Formula, Space group, System, Functional, N(E) within ~0.4 eV of EF [states/eV per atom], Maximum atom-resolved spin moment [μ_B], Maximum absolute site-resolved orbital moment m_orb [μ_B]
InSmTeSe, "R3m, No. 160", superlattice with a 1 + 1 repeat, PBEsol+SOC, 2.142, 5.322, 2.136